Simulation summary

When Si on Al's site next to interstitial H in zinc-blende AlAs (F-43m) (charge 0, C3v symmetry) is calculated with HSE06 at r²SCAN's lattice, the defect bond length d_H-Si from a single-k-point calculation in the 64-site supercell is 1.547 Å.